DFT results

Compound, Space group, Method, Lowest optical phonon at the zone centre (negative if imaginary) [cm⁻¹]
Nb4SnC2P, No. 187, PET-MAD-S 1.6 (machine-learned potential), 76.12
Ba2Mg3Al, No. 166, SevenNet-0 (machine-learned potential), 68.41